Calculated properties

With MS-B86bl, we obtain for MnTiF6 (space group Fm-3m) (uniaxial [111] strain of -2%) a total magnetic moment per atom of 0.62 μ_B/atom.

With DFT-PBEsol, we obtain for LaMnAsO6 (space group P312) a total magnetic moment per atom of 0.33 μ_B/atom.

Calculations on NaFeI4 (space group I-4) with DFT-r2SCAN yield a total magnetic moment per atom of 0.00 μ_B/atom.

Calculations on TiRhNi2 (space group I4/mmm) (same cell size and shape as TiRhCu2) with SCAN+rVV10 yield a total magnetic moment per atom of 0.28 μ_B/atom.

Calculations on Co2Ni2GaHg3 (space group Fmmm) with rev-vdW-DF2 yield a total magnetic moment per atom of 0.17 μ_B/atom.

With AM05, we obtain for V2Fe3Al (space group P4/mmm) a total magnetic moment per atom of 0.13 μ_B/atom.

Calculations on TiCu (space group Pmma) with DFT-PBEsol yield a total magnetic moment per atom of 0.12 μ_B/atom.

Calculations on Mg2Co3In (space group Cmmm) with DFT-HSE06 yield a total magnetic moment per atom of 0.94 μ_B/atom.

Calculations on CrAu5 (space group Cmmm) (-0.75% biaxial strain in the (001) plane) with DFT (LDA) yield a total magnetic moment per atom of 0.00 μ_B/atom.

With DFT (LDA), we obtain for FePtNi2N (space group P4/mmm) (remark: not the ground state) a total magnetic moment per atom of 0.00 μ_B/atom.

With DFT-HSE06, we obtain for IrAsO4 (space group I4_1md) a total magnetic moment per atom of 0.00 μ_B/atom.

With DFT-r2SCAN, we obtain for Fe6AlGe (space group P4/mmm) a total magnetic moment per atom of 1.85 μ_B/atom.

Calculations on FeSb2 (space group I4/mcm) (same cell size and shape as FeBi2) with DFT-r2SCAN yield a total magnetic moment per atom of 0.95 μ_B/atom.

Calculations on ScMn2Si2 (space group I4/mmm) (on the lattice of ErMn2Si2) with optB88-vdW+U yield a total magnetic moment per atom of 0.69 μ_B/atom.

With MS0, we obtain for 1T-VTe2 (space group P-3m1) (-4.5% biaxial strain in (0001), no Poisson relaxation) a total magnetic moment per atom of 0.45 μ_B/atom.

Calculations on CsOsF6 (space group R-3) (-1.5% uniaxial strain along [1-100]) with DFT-r2SCAN yield a total magnetic moment per atom of 0.38 μ_B/atom.